First-principles data

| Compound | Space group | Functional | Frequency of the lowest Γ-point optical mode (negative values denote imaginary frequencies) [cm^-1] |
|---|---|---|---|
| Cs2CN2 | C2/m | DFT (r2SCAN) | 41.88 |
| Sn2SiGe3 | Cm | DFT (r2SCAN) | 65.66 |